Simulation summary

r²SCAN predicts that Ag4 Pt7 in C2/m has a magnetic moment per atom of 0.0 μB per atom.

r2SCAN, against HSE06's band edges gives interstitial C in Cu2CdSnSe2S2 in C2 a defect donor level below the conduction band edge of 0.71 eV and a depth ΔE of the deepest defect level from the closer of Ec and Ev of 0.15 eV.

HSE06 with spin-orbit coupling where it matters, at 300 K predicts that Al1 Cd1 Cu1 S3 in Cm has a HSE06 hole DOS mass of 2.92 m_e.

r²SCAN predicts that B1 N2 Zr4 in Cmmm has a ρ_calc of 6.58 g/cc, a ΔE vs. competing phases of 31 meV per atom, a cohesive energy of 6.87 eV atom⁻¹ and a N(EF) of 0.27 per eV per atom.

r²SCAN gives Gd3 N1 O1 Se2 in C2/m (remark: the magnetic order is undecided) a maximum magnetic moment on an individual atom of 6.86 μ_B, a μ_0M_s of 0.00 T and a magnetic energy difference ΔE = E_other − EFM (lowest-energy other order) of -6 meV per magnetic atom.

r²SCAN predicts that S2 Se1 Ta2 in P2₁/m has a magnetic moment per atom of 0.0 μB per atom.

r2SCAN+rVV10 gives As1 Nd4 S3 in I4/mmm (remark: 100% if the elements aren't told apart) a relative area of the most exposed facet family in the Wulff construction of 67 %.

r²SCAN predicts that Ir1 Mn3 in P6₃/mmc has a noncollinear (NCL) energy gain ΔE vs. the lowest collinear (CL) state of 49.1 meV per magnetic atom, an energy gain of noncollinear order at fixed geometry of 49.8 meV per magnetic atom, a noncoplanar stabilization energy relative to the most stable coplanar or collinear spin configuration of 0.0 meV per magnetic atom, an energy lowering from the trial's own spin structure to the most stable one found, whether collinear or non-collinear of 56.7 meV per magnetic atom, an angle between the nearest non-collinear spins of 120 deg and a net magnetisation per magnetic atom with non-collinear spins allowed of 0.00 μ_B.

B3LYP predicts that O24 Pb7 Zn1 Zr8 in P1 has a cell volume per atom of 15 Å^3/atom.

r²SCAN gives the Fe4 Pd1(010) surface in Fmmm a work function φ of 4.7 eV.

band alignment in G0W0 (on r2SCAN's bands) gives the Sb2 Sn2 Te5(0001) surface in P3̄m1 an E_vac − E_VBM at the G0W0 level of 5.03 eV and an EA (G0W0, most stable surface) of 4.54 eV.

the study of doping limits (r2SCAN, against HSE06's band edges) predicts that Pt2In2O7 in Fd-3m has an n-type pinning energy below the CBM of 0.39 eV, an E_pin(p-type) − E_VBM of 0.13 eV and a lower of the two doping limits, each measured into the gap from its band edge of 0.13 eV.

r2SCAN+rVV10 gives Li1 Sb1 Sc1 in P4/nmm a bulk modulus B of 59 GPa.

r²SCAN gives the Be2 P4 Pb1 Si1(213) surface in I4̄ (remark: may be polar) an E_surf of 0.9 J m-2.

r²SCAN predicts that N1 Ti1 Zr2 in Immm has a bulk modulus B of 148 GPa.

r²SCAN gives Ti2Sn3O10 in Cmm2 a cell volume per atom of 11 Å^3/atom.